{"compound": "Y5Rh2Cu", "space_group": "I4/mcm", "method": "r2SCAN", "DOS(EF) [per eV per atom]": 0.64}